Simulation summary

Formula, Case, Functional, Result
third transition state in the aqueous cleavage of the Si-O bond of Si(OSiH3)2(OCH3)-OSiH3 (a cluster model of SiO2) by HF with H3O⁺, "3 further explicit waters, etchant at 1 mol/L, its parts already together, associative path; at this point: Si-O breaks", ωB97M-V/SMD//B3LYP-D4, Wiberg bond order between the central Si and the leaving O 0.23; IAO partial charge of the central Si 1.94 e; leaving O atom charge (IAO) -0.85 e
second transition state in the aqueous cleavage of the Si-O bond of Si(OH)2-O in the ring Si(OH)2O(SiH2O)2 (a cluster model of strained SiO2) by water (helped by H3PO4), "3 further explicit waters, etchant at 1 mol/L, associative path; at this point: H transfer", ωB97M-V/SMD//B3LYP-D4, Wiberg bond order between the central Si and the leaving O 0.69; IAO partial charge of the central Si 1.87 e; leaving O atom charge (IAO) -1.01 e
the second transition state in the aqueous cleavage of the Si-O bond of SiH3-OH by HF, "3 further explicit waters, etchant at 1 mol/L, associative path; at this point: 2 H transfers", ωB97M-V/SMD//B3LYP-D4, Wiberg bond order between the central Si and the leaving O 0.45; IAO partial charge of the central Si 1.07 e; leaving O atom charge (IAO) -0.85 e
first transition state in the aqueous cleavage of the Si-O bond of SiH(OH)2-OSiH3 (a cluster model of hydrogen silsesquioxane) by H3PO4, "3 further explicit waters, etchant at 1 mol/L, associative path; at this point: Si-O forms", ωB97M-V/SMD//B3LYP-D4, Wiberg bond order between the central Si and the leaving O 0.73; IAO partial charge of the central Si 1.65 e; leaving O atom charge (IAO) -1.02 e; Wiberg bond index of the forming Si–O bond 0.23